DFT results

Calculations on Mg impurity at the (10-13) symmetric tilt boundary with [1-210] tilt axis in hexagonal close-packed Ru (solute concentration at the boundary of 1 atom/0.67 nm²) with DFT (r2SCAN) (remark: this method missed its lab check) yield an E_seg at the most favorable segregation site, relative to a substitutional site in bulk Ru (negative if bound) of -0.66 eV.